According to HISS, BeCd3O4 in I-42m (on the lattice of BeZn3O4) has a computed direct band gap of 2.917 eV. According to hybrid DFT (HSE06), AgBiOSe in P4/nmm (+3% biaxial strain in the (110) plane) has a computed direct band gap of 1.103 eV, an E_strain of 14.86 meV per atom and a ⟨σ∥⟩ (tension positive) of 3.966 GPa. According to DFT-LDA, Al5P4Sb in Cm has a computed direct band gap of 0.793 eV. At the hybrid DFT (HSE06) level, Al7PAs5Sb in R3m (on the lattice of Ga7PAs5Sb) shows a computed direct band gap of 1.530 eV.